Computed values

missing N atom near the SiO2-on-Si3N4 interface, distance to interface 2 = 2.4 Å, in a-Si3N4, Si coordination number 3 / HSE06 hybrid DFT (remark: one site in one model; this method missed its lab check) / vertical trap level ET − EV(a-Si3N4) for charge +1 → 0 3.97 eV / Franck-Condon relaxation energy in charge state 0 after the vertical transition from +1 1.65 eV / vertical trap level ET − EV(a-Si3N4) for charge 0 → +1 0.97 eV / Franck-Condon relaxation energy in charge state +1 after the vertical transition from 0 1.34 eV / configuration-coordinate difference ΔQ between the +1 and 0 charge states 5.7 amu^½ Å